Simulation summary

Task: estimate the rMS-RPBEl result for Ag_Pt (site 1 of 4) in La3YPt8 (Cm) (1/24 substitution).
Answer: density of states within about 0.4 eV of the Fermi level 0.481 states/eV per atom

Q: What does r2SCAN give for In2GaAlSb4 (P-4m2)?
A: The lattice constant a is 4.490 Å and the lattice constant c is 25.43 Å.

Task: estimate the LDA result for a neutral Cd interstitial in Cd5ZnSTe5 (Pmm2) (24-atom cell) (remark: doubtful).
Answer: net spin moment of the cell 0.110 μB and largest spin moment on one atom 0.049 μB

Task: estimate the PBEsol result for a neutral Li vacancy in LiTl2TiCl6 (R-3) (40-atom cell) (remark: doubtful).
Answer: density of states within about 0.4 eV of the Fermi level 0.406 states/eV per atom